DFT results

Q: What does PBE+D3(BJ) give for a 2D sheet of tin zinc selenide (SnZnSe2) (R3m) (3 monolayers)?
A: The energy of cleavage is 0.45 J m⁻².

Q: What does PBE+D3(BJ) give for a 2D sheet of SnSSe (P-3m1) (2 monolayers)?
A: The energy of cleavage is 0.35 J m⁻².

Q: What does PBE+D3(BJ) give for a 2D sheet of SnPt2SSe5 (Cm) (2 monolayers)?
A: The energy of cleavage is 0.53 J m⁻².

Q: What does PBE+D3(BJ) give for a sheet of NbSnSe2Te2 (P2/m) (1 layer)?
A: The energy of cleavage is 0.48 J m⁻².